Computed values

Zn3SeTe2 [I-4m2, tetragonal] | r2SCAN | bulk modulus: 54 GPa
Si [C2/m, monoclinic] | SCC-DFTB (tight binding) | bulk modulus: 90 GPa; vs experiment: Si (Fd-3m): bulk modulus 97.9 GPa (diamond anvil XRD)